## m-ZrO2, Al_Zr-v_O, charge +2, spin 1/2, on the O site with 3 Zr at a mean 2.09 Å, about C1 symmetry, nucleus: Zr with 7 O at 2.04 to 2.30 Å, 4.35 Å from the atom with the most spin
DD-PBE0 on HSE06 geometries results
remark: the isotropic part is numerically unsure by about 3 MHz; the isotropic part lacks core polarization
isotropic ⁹¹Zr HFCC: -5.79 MHz